Calculated properties

SrCaOTe (P6_3mc) was studied in DFT (PBEsol), where its directional harmonic mean hole mass ⟨1/m_h*⟩⁻¹ equals 0.683 m_e, its arithmetic mean of the Voigt and Reuss shear moduli equals 18.32 GPa, its Hill Young's modulus E_H equals 48.16 GPa, its C11 equals 59.65 GPa and its C12 equals 31.55 GPa.
Within DFT (LDA), MnGa (P2_13) (using the MnSi cell parameters) is found to have a net magnetization of 1.0 μB per atom.
Within DFT (PBEsol), HfTi2MoN4 (P3m1) is found to have a lowest zone-center optical phonon frequency (negative if imaginary) of 95.32 cm^-1, a basal-plane resistivity due to electron-phonon scattering at 300 K of 79.24 μΩ-cm, a ρ_c (phonon-limited, 300 K) of 63.57 μΩ-cm, an electron-phonon coupling strength λ of 0.862 and an electron mean free path at 300 K of 1.836 nm.
Within optB88-vdW, Ag3TaSe4 (P-43m) is found to have a calculated bandgap energy of 1.4 eV.